Calculated properties

Task: estimate the B1WC result for a neutral Ge-on-Si antisite (site 4 of 6) in SnGeSi6 (P3m1) (32-atom cell).
Answer: calculated largest gap near E<sub>F</sub> 0.517 eV and calculated HOMO-LUMO energy gap ΔE<sub>HL</sub> 0.517 eV